Crystal & Space group & Theory & Result \\
\hline
PuCoSrO₅ & C2/c & r2SCAN+U & electron effective mass at 3° from the c axis 3.0 m₀; conduction-band effective mass along b 4.0 m₀; electron effective mass at 3° from the normal to the bc plane 6.3 m₀ \\
BiLa₆As₃P₂ & C2/m & r2SCAN+rVV10 & spectral position of the reflectivity minimum 530 nm; reflectivity at the bottom of the spectral dip 31 % \\
Ca3SbP & Pmmn & r2SCAN+rVV10 & 11 component of the elastic stiffness tensor in Voigt notation 92.7 GPa; 12 component of the elastic stiffness tensor in Voigt notation 21.1 GPa; 13 component of the elastic stiffness tensor in Voigt notation 42.4 GPa; 22 component of the elastic stiffness tensor in Voigt notation 80.2 GPa; 23 component of the elastic stiffness tensor in Voigt notation 20.9 GPa; 33 component of the elastic stiffness tensor in Voigt notation 72.9 GPa \\
Sc5TiC4 & C2/m & r2SCAN & bulk modulus K 117 GPa \\